Calculated properties

1. Zn$_3$Hg$_2$S$_5$, (11$\bar{2}$0) surface slab, ca. 8 Å thick, in the ordered crystal's own setting, outermost S sites occupied by Se: DFT (PBEsol) EA 4.3 eV
2. BiSb$_3$Te$_6$ (No. 8), 2D sheet, 1 monolayer: DFT-LDA EA 4.3 eV
3. wurtzite ZnS(10$\bar{1}$0) slab, 13.1 Å thick layer: HSE06@PBE EA 3.3 eV; vs lab value: ZnS (zincblende, F-43m): electron affinity = 3.9 eV
4. Al$_2$MgN$_2$(11$\bar{2}$0) slab (No. 166), 7.6 Å thick layer: DFT (PBE) EA 3.4 eV